According to r2SCAN+rVV10 with HSE06 band edges, tetragonal scandium phosphate (100) on top of cubic germanium telluride (110) has a valence-band offset (ScPO4 minus GeTe) of -4.48 eV and a conduction-band offset (ScPO4 minus GeTe) of 1.95 eV.